Simulation summary

With r2SCAN+rVV10, we obtain for a Cl atom (bonded to Ta; one of 5 alike) of intact adsorbed TaCl5 on OH/H-terminated Si(100)-(2×1) (one of each per dimer, all OH on the same side of the dimer row) (at a coverage of 0.85/nm²) a d_Cl-Ta of 2.35 angstrom and a height above the topmost non-hydrogen atom of the adsorbate-free surface of 0.5 angstrom.